DFT results

With r²SCAN on HSE06 geometries, we obtain for a nitrogen interstitial defect complexed with a tin dopant on a hafnium site (Nᵢ–Sn_Hf) in m-hafnium(IV) oxide (charge +2, spin 1/2, about C1 symmetry, nucleus: O with 4 Hf at 2.08 to 2.25 Å, 2.41 Å from the atom with the most spin) a quadrupole coupling eQVzz/h of ¹⁷O of -1.13 MHz and a net spin on the atom (in its Voronoi cell) of 0.020 electrons.